formula  case  functional  remark  energy of the segregated solute minus that of the solute on a substitutional site in bulk WSi₂ [eV]
As substituting for Si at the (211) twin boundary in C11b WSi2  substituting for Si 2.5 Å from the boundary plane, one solute atom per 0.85 nm²  r²SCAN  not checked against measurements  -0.29